Task: estimate the ωB97M-V/C-PCM//B3LYP-D4 result for the breaking of the Sn-O bond in a cluster model of SnO2, Sn(OH)3-OSn(OH)3, on reaction with HF2⁻ in the aqueous phase (6 further explicit waters, etchant at 1 mol/L, a path on which the metal first binds the new group) (remark: this method missed its lab check; no saddle was found, so a constrained structure stands in for it; includes the metal's uptake of water; the metal may hold too few waters; forms with a further bridge, which can be much lower, were left out).
Answer: ΔG(isolated reactants → Sn–O cleavage TS4) at 25 °C -125.3 kJ mol⁻¹